DFT results

crystal  case  theory  remark  result
wurtzite-phase ZnO(0001) after fluorination, with 5.6 bridging F per nm²  etch step *ZnF + HF(g) → *ZnF-F + H (on 1 O), where F is shared with Zn and Zn (HF splitting its H-F bond), at a site with one Zn that starts bonded to O at 1.93, O at 1.93, O at 1.94 and F at 2.07 Å, 1.08 nm² cell  rev-vdW-DF2//r2SCAN+rVV10  not checked against measurements; other bonds change too; the polar slab has an unscreened field  ΔE of the same dissociation, separated reactants to lowest-energy product found, bonding not necessarily as in the equation -0.70 eV
HfO2(-111) (monoclinic, fluorinated surface, 18.3 F/nm²)  etch step *HfF4 + HF(g) → *HfF4-F + H (on 1 O) (HF splitting its H-F bond), at a site where one Hf atom starts bonded to O at 1.96, O at 1.98, O at 2.22, F at 2.01, F at 2.05, F at 2.14, F at 2.34 Å, 1.31 nm² cell  ωB97M-V//r2SCAN+rVV10  not checked against measurements; an adsorbed atom ends beneath the surface; other bonds change too; the surface is metastable, as it has a lower form  reaction energy ΔE for the same dissociation step (most stable product found relative to the isolated reactants, possibly bonded differently than in the equation) -0.06 eV